When tricarbonyl(trimethylenemethane)ruthenium adsorbed on a full inhibitor layer of butyltrihydroxysilane (bound by Si(nBu)(OH)3 → SiC4H11O3* + H*; 2.8 per nm²) on methyl-functionalized amorphous SiO2 (model of SiOCH) with 2.8 Si-CH3/nm² and 1.4 OH/nm² (1.45 nm² supercell, gas pressure 10 Pa) is calculated with transition-state theory on rev-vdW-DF2//r2SCAN+rVV10 (remark: not checked against measurements; one patch of a glass that a learned potential made; the slab may have a lower form; with estimated vibrations), the log10 of the equilibrium fractional coverage by the intact molecule at 250 °C, ignoring reactions is -9.2. When the aqueous-phase reaction in which peroxyacetic acid oxidizes the Ge-Ge bond of the germanium model cluster GeF3-GeH3 (3 extra explicit H2O, [etchant] = 1 M, multistep oxidation pathway) is calculated with r2SCAN-D4/SMD//B3LYP-D4 (remark: this method missed its lab check; no saddle was found, so a constrained structure stands in for it), the Gibbs energy of the third activated complex (Ge-O bond forming) minus the summed Gibbs energies of the individual reactants at 25 °C is 23.7 kJ mol⁻¹. When a free-standing (001) film of 6 cation layers cut from tetragonal (P42/nmc) HfO2 (indexed on a 3.6 × 3.6 × 5.2 Å cell, with 4 H2O taken up on each face per 25 Å² cell) is calculated with r2SCAN+rVV10 (remark: not checked against measurements; the film left that phase as it relaxed, and what it became depends on the search; some molecules are loosely bound and turn easily; sensitive to the arrangement of H), the effective co-ordination number of cation layer 1, counting inwards from the face whose vacuum level is higher is 6.8, the effective co-ordination number of cation layer 2, counting inwards from the face whose vacuum level is higher is 6.8, the effective co-ordination number of cation layer 3, counting inwards from the face whose vacuum level is higher is 6.8, the effective co-ordination number of cation layer 4, counting inwards from the face whose vacuum level is higher is 6.8, the effective co-ordination number of cation layer 5, counting inwards from the face whose vacuum level is higher is 6.8 and the effective co-ordination number of cation layer 6, counting inwards from the face whose vacuum level is higher is 6.8. We ran RPBE on rescaled r2SCAN geometries on an isolated [100] nanowire with a diameter of 0.91 nm, made of nickel monoaluminide (Pm-3m) (wire stoichiometry Al8Ni8, 16 atoms in the 1D unit cell) (remark: not checked against measurements) and found that its per-atom excess energy E_exc vs. bulk (0 K) is 0.597 eV per atom and its surface excess energy based on nominal area at 0 K is 1.80 J/m².